Simulation summary

Task: estimate the PBEsol result for GaNi7As2 (I4/mmm).
Answer: shear modulus 67 GPa and Young's modulus 180 GPa

Q: What does HSE06 give for Cd3In2Se6 (R3)?
A: The calculated band gap is 1.67 eV.

Task: estimate the HSE06 result for rock-salt lead polonide.
Answer: calculated least direct gap 0.65 eV

Q: What does r2SCAN+U give for CrGeSbO6 (P-421m)?
A: The volume is 10.4 Å³/atom.